Task: estimate the PET-OMATPES scaled to r2SCAN, in a cluster expansion on structures that the potential relaxed and DFT didn't result for Sc4Hf4C7 (P2/m) (pair: Hf Sc) (remark: for two elements that lie mostly apart).
Answer: disordering temperature by a learned potential's cluster expansion, scaled to DFT 1170 K